compound; space group; case; method; Ge RMS thermal displacement per Cartesian direction at 298 K from PBEsol [Å]
half-Heusler NbIrGe; F-43m; element: Ge; PBEsol, harmonic; 0.065